DFT results

| Formula | Case | Theory | Remark | Result |
|---|---|---|---|---|
| indium gallium oxide (amorphous, 1 In per 5 Ga) | O atom (bonded to 1 In and 2 Ga; 3.72 Å from the defect) at interstitial H (charge -1; as a hydroxyl; nearest metals Ga at 2.5 Å, Ga at 2.6 Å, Ga at 2.8 Å, Ga at 3.0 Å and Ga at 3.2 Å) | HSE06 on r2SCAN geometries | such values missed their lab check; a learned potential made the glass; metals trap two of the electrons, and in HSE06 such forms are almost never as stable as charge +1; includes a lasting rearrangement of the glass | C_Q(¹⁷O) 5.86 MHz |
| a-InGaZnO4 (cooling rate 3 K/ps) | O atom (bonded to 2 In and 2 Zn at 1.96 to 2.20 Å), defect-free, melt-quenched sample 6 | r²SCAN | such values missed their lab check; a learned potential made the glass | C_Q(¹⁷O) 3.52 MHz; quadrupolar asymmetry 0.62 |
| amorphous indium gallium zinc oxide with an atomic ratio of In:Ga:Zn = 3:1:1 | O atom (bonded to 2 In and 1 Ga; to 3 In and 1 Ga without the defect; 3.23 Å from the defect) at interstitial H (charge -1; as a hydroxyl; nearest metals In at 2.4 Å, In at 2.7 Å, In at 2.7 Å, In at 3.0 Å and Ga at 3.2 Å) | r²SCAN | such values missed their lab check; a learned potential made the glass; the structure isn't a minimum in HSE06; it may ionize in a larger cell; metals trap two of the electrons, and in HSE06 such forms are almost never as stable as charge +1 | C_Q(¹⁷O) 5.89 MHz; quadrupolar asymmetry 0.10 |
| amorphous indium gallium zinc oxide with an atomic ratio of In:Ga:Zn = 2:3:1 | O atom (bonded to 1 In and 2 Ga; 3.08 Å from the defect) at an O vacancy (charge 0; the missing O was bonded to 2 In, 1 Ga and 1 Zn; nearest metals Zn at 1.6 Å, Ga at 1.7 Å, In at 2.4 Å, In at 2.6 Å and In at 3.5 Å) | r²SCAN | such values missed their lab check; a learned potential made the glass | C_Q(¹⁷O) 5.06 MHz; quadrupolar asymmetry 0.11 |
| amorphous In-Ga-Zn oxide (In:Ga:Zn = 1:4:1) | O atom (bonded to 1 In, 1 Ga and 1 Zn; 3.41 Å from the defect) at an O vacancy holding two H (charge +2; as one H on metal and a hydroxyl; the missing O was bonded to 1 In, 1 Ga and 1 Zn; nearest metals Ga at 2.0 Å, In at 2.2 Å, Zn at 2.2 Å, Ga at 3.2 Å and Ga at 3.8 Å) | r²SCAN | such values missed their lab check; a learned potential made the glass | C_Q(¹⁷O) 5.97 MHz; quadrupolar asymmetry 0.16 |
| amorphous Ga-Zn oxide (Ga:Zn = 2:1) | O atom (bonded to 3 Ga; 2.99 Å from the defect) at an O vacancy holding one H (charge +1; as H on metal; the missing O was bonded to 2 Ga and 1 Zn; nearest metals Ga at 1.7 Å, Zn at 3.0 Å, Ga at 3.0 Å, Ga at 3.2 Å and Ga at 3.5 Å) | LAK on r2SCAN geometries | such values missed their lab check; a learned potential made the glass; includes a lasting rearrangement of the glass | C_Q(¹⁷O) 3.84 MHz |
| amorphous indium gallium zinc oxide with an atomic ratio of In:Ga:Zn = 1:1:2 | O atom (bonded to 1 In, 1 Ga and 1 Zn; 2.66 Å from the defect) at interstitial H (charge -1; as H on metal; nearest metals Ga at 1.6 Å, In at 2.2 Å, Zn at 2.6 Å, Zn at 2.7 Å and Ga at 3.6 Å) | HSE06 on r2SCAN geometries | such values missed their lab check; a learned potential made the glass; usually not the lowest form at this charge; includes a lasting rearrangement of the glass | C_Q(¹⁷O) 4.48 MHz |
| amorphous indium gallium zinc oxide with an atomic ratio of In:Ga:Zn = 3:2:1 | O atom (of a hydroxyl; neighbours Zn at 2.01 Å (which has 5 O), Zn at 2.09 Å (6 O), Zn at 2.40 Å (6 O); H at 0.965 Å; 0.97 Å from the defect) at interstitial H (charge -1; as a hydroxyl; nearest metals Zn at 2.4 Å, Zn at 2.6 Å, Ga at 2.7 Å, In at 2.7 Å and In at 3.0 Å) | HSE06 on r2SCAN geometries | such values missed their lab check; a learned potential made the glass; metals trap two of the electrons, and in HSE06 such forms are almost never as stable as charge +1; includes a lasting rearrangement of the glass | C_Q(¹⁷O) -6.48 MHz; quadrupolar asymmetry 0.30 |